Calculated properties

RPBE gives atomic N adsorbed on Mo(110), with half a layer of O in threefold hollows (2×1) (surface coverage 0.89 /nm²) a shortest bond from adsorbate N to surface Mo of 1.97 Å.